Computed values

Calculations on trigonal Pb3SSeTe in P3m1 with mTASK yield an average electron effective mass of 0.45 mₑ. Calculations on AuAsO$_{2}$ in P2$_{1}$/m with r2SCAN (remark: doubtful: it relaxed to a cell whose proportions differ from the given one's by over 8%) yield an average electron effective mass of 0.63 mₑ. With optB88-vdW, we obtain for Li$_{2}$TeI$_{6}$ in R$\bar{3}$ an average electron effective mass of 1.04 mₑ. Calculations on Cd4S3O in P-43m with r2SCAN yield an average electron effective mass of 0.12 mₑ.